First-principles data

- hexagonal La2O3(0001) surface with a hydroxyl density of 10.0 OH/nm², reaction O-H* + Ru(EtCp)2 → O-Ru(EtCp)* + EtCpH (Ru(EtCp)2 = bis(ethylcyclopentadienyl)ruthenium) at a full inhibitor layer of aniline (bound by aniline + OH* → C6H6N* + H2O; 3.3 per nm²), simulation cell cross-section 1.20 nm²: optB88-vdW//r2SCAN+rVV10 (remark: not checked against measurements; from a constrained structure, not a true saddle; the slab has a lower form; the surface has many forms, and lower ones may exist) energy of the transition state with respect to the separated reactants 4.62 eV, activation barrier relative to the adsorbed state 5.61 eV, inhibitor-induced shift in transition-state energy (inhibited minus uninhibited surface, each at its best site) 3.53 eV
- amorphous HfO2 with 6.7 F per nm², reaction MoO2Cl2 → MoO2Cl* + Cl* at a full inhibitor layer of (dimethylamino)trimethylsilane (bound by SiMe3(NMe2) + F* → C2H6N* + SiC3H9F; 2.5 per nm²), 1.19 nm² cell, gas at 10 Pa: transition-state theory on ωB97M-V//r2SCAN+rVV10 (remark: not checked against measurements; from a constrained structure, not a true saddle; one patch of a glass that a learned potential made; the slab has a lower form; with estimated vibrations) log10 of the forward rate constant from the adsorbed state (s⁻¹) at 400 °C 10.1
- amorphous MoO3 with 4.1 OH per nm² (a model of molybdenum's native oxide), carrying the product of Mo(MeCp)(CO)2(NO) → Mo(MeCp)(CO)(NO)* + CO, reaction Mo(MeCp)(CO)(NO)* + H2 → MoH(CO)(NO)* + MeCpH, lateral cell area 1.46 nm², under 10 Pa of gas: transition-state theory on rev-vdW-DF2//r2SCAN+rVV10 (remark: not checked against measurements; a higher saddle may lie on the way; a lower path may exist; a spin crossing wasn't calculated; one patch of a glass that a learned potential made; the precursor's own reaction is doubtful) Ea(from adsorbed state, 250 °C) in the Arrhenius rate law 1.63 eV, log10 of the forward rate constant from the adsorbed state (s⁻¹) at 250 °C -4.1, log10 kr (reverse reaction, kr in s⁻¹) at 250 °C 4.0, base-10 logarithm of the reactive sticking coefficient, 250 °C -17.4
- model of the native oxide film on cobalt, wurtzite CoO(0001) with bridging OH at a surface density of 5.7 nm⁻², reaction O-[C6H11]* + MoCl5 → O-MoCl4* + [C6H11]Cl* at a full inhibitor layer of 3-hexyne (bound by hexyne + H* → C6H11*; 2.8 per nm²), simulation cell cross-section 1.40 nm²: r2SCAN+rVV10 (remark: an unconfirmed saddle; other bonds change too) interatomic distance between the reacting carbon and chlorine atoms at the transition state 1.83 Å, interatomic distance between the reacting molybdenum and oxygen atoms at the transition state 1.77 Å, interatomic distance between the reacting carbon and oxygen atoms at the transition state 2.00 Å, interatomic distance between the reacting molybdenum and chlorine atoms at the transition state 2.64 Å